Computed values

Calculations on sulfur-doped SiGe (F-43m) with a dopant concentration of 3.7×10²⁰ atoms/cm³ (1.56% of the silicon replaced) (neutral dopants periodically arranged in the ordered alloy, cell fixed to the undoped r2SCAN one, site point group -43m) with DFT (r2SCAN) (remark: not checked against measurements; another form is close in energy, and other methods may prefer it) yield an average S nearest-neighbor distance of 2.528 Å, a S off-center displacement of 0.00 Å, a ⟨d$_{NN}$⟩ of the replaced atom in the pure host of 2.402 Å, a ⟨Δa/a⟩ expected on full cell relaxation of 0.040 %, a dopant lattice expansion coefficient β = (Δa/a)/N of 1.11 Å³ and a computed strain-only band gap change ΔE$_{g}$ on doping of 0.002 eV.